First-principles data

cubic HfS₂ [Fd3̄m] by r²SCAN → mean on site force constant (Hf) 182 N/m, mean on site force constant (S) 135 N/m
cubic Cs₂ReCl₆ [Fm3̄m] by r2SCAN+rVV10 → mean on site force constant (Cs) 31 N/m, mean on site force constant (Re) 321 N/m, mean on site force constant (Cl) 85 N/m
hexagonal Rb₃Ru₂Cl₉ [P6₃/mmc] by r2SCAN+rVV10 → mean on site force constant (Rb) 25 N/m, mean on site force constant (Ru) 341 N/m, mean on site force constant (Cl) 91 N/m
ZnVO3F [P21/m] by r²SCAN → mean on site force constant (Zn) 128 N/m, mean on site force constant (V) 618 N/m, mean on site force constant (O) 252 N/m, mean on site force constant (F) 107 N/m
half-Heusler LiAlSi by r²SCAN → mean on site force constant (Li) 49 N/m, mean on site force constant (Al) 122 N/m, mean on site force constant (Si) 152 N/m
tetragonal BaCdSbF [P4/nmm] by r2SCAN+rVV10 → mean on site force constant (Ba) 79 N/m, mean on site force constant (Cd) 63 N/m, mean on site force constant (Sb) 91 N/m, mean on site force constant (F) 51 N/m
hexagonal YAgO₂ [P6₃/mmc] by r²SCAN → mean on site force constant (Ag) 131 N/m, mean on site force constant (Y) 224 N/m, mean on site force constant (O) 175 N/m
triclinic MnIn(BO₃)₂ [P1̄] by r2SCAN+U → mean on site force constant (Mn) 311 N/m, mean on site force constant (In) 251 N/m, mean on site force constant (B) 609 N/m, mean on site force constant (O) 337 N/m
RbLiO [Pnma] by r²SCAN → mean on site force constant (Rb) 41 N/m, mean on site force constant (Li) 100 N/m, mean on site force constant (O) 100 N/m
SrMnO3 [Pm-3m] by r2SCAN+U → mean on site force constant (Sr) 127 N/m, mean on site force constant (Mn) 353 N/m, mean on site force constant (O) 175 N/m
rhombohedral CrF₃ [R3̄c] by r2SCAN+U → mean on site force constant (Cr) 434 N/m, mean on site force constant (F) 158 N/m
triclinic Gd₂Si₂O₇ [P1̄] by r²SCAN → mean on site force constant (Gd) 215 N/m, mean on site force constant (Si) 727 N/m, mean on site force constant (O) 294 N/m
Cu3Sn [Cmcm] by r²SCAN → mean on site force constant (Cu) 74 N/m, mean on site force constant (Sn) 130 N/m
orthorhombic Na₂ZnSiO₄ [Pna2₁] by r²SCAN → mean on site force constant (Na) 66 N/m, mean on site force constant (Zn) 194 N/m, mean on site force constant (Si) 722 N/m, mean on site force constant (O) 279 N/m
Ba4MnGa2S6F4 [Cmce] by r²SCAN → mean on site force constant (Ba) 92 N/m, mean on site force constant (Mn) 56 N/m, mean on site force constant (Ga) 192 N/m, mean on site force constant (S) 116 N/m, mean on site force constant (F) 57 N/m
orthorhombic ScPtSi [Pnma] by r²SCAN → mean on site force constant (Sc) 112 N/m, mean on site force constant (Pt) 155 N/m, mean on site force constant (Si) 159 N/m